DFT results

With PBE+D3(BJ), we obtain for GeSi2N4 (P21/m) (+1.5% shear strain between [010] and [100]) a directionally averaged hole effective mass (harmonic mean) of 1.101 m_e.

Calculations on intermetallic MnFeCoNi (Pmm2, orthorhombic) (+0.8% uniaxial strain along [100]) with PBEsol yield a volume per atom of 10.6 A^3/atom.

Calculations on zinc-blende gallium nitride with PBE yield a ΔE relative to the WZ phase of 5.31 meV per atom.

Calculations on Al4P2AsSb (P-42m, tetragonal) (-3.6% uniaxial strain along [110]) with GFN1-xTB (tight binding) (remark: without LO-TO splitting) yield a highest optical phonon frequency at Γ of 409 cm-1.

Calculations on Si5GeN8 (Pm, monoclinic) (+0.75% biaxial strain in the (001) plane) with PBE yield a cell parameter a of 7.777 Å, a lattice parameter b of 2.977 Å, a length of lattice vector c of 7.724 Å, a theoretical density of 3.490 g/cm3, an average nearest-neighbor distance ⟨d_NN⟩ of 1.753 Å and a shortest Si–X distance (X in the first shell) of 1.725 Å.

With r2SCAN, we obtain for the potassium sodium chloride K4NaCl5 (I4/m, tetragonal) (at 8 GPa) a volume per atom of 23.3 A^3/atom.

With PBE, we obtain for the potassium lithium gallium oxide K2Li3GaO4 (P21/c, monoclinic) (+1.6% biaxial strain in the (001) plane) a cell parameter a of 5.682 Å, a lattice parameter b of 9.051 Å, a length of lattice vector c of 10.99 Å, a theoretical density of 2.954 g/cm3, an average nearest-neighbor distance ⟨d_NN⟩ of 2.078 Å and a shortest K–X distance (X in the first shell) of 2.731 Å.

With MACE-MPA-0+D3(BJ) (machine-learned potential), we obtain for the scandium indium gallium oxide ScInGa2O6 (R3, rhombohedral) (+3% biaxial strain in the (0001) plane) an E(ε) − E(0) of 21.54 meV per atom and a mean in-plane normal stress in the tension-positive convention of 10.17 GPa.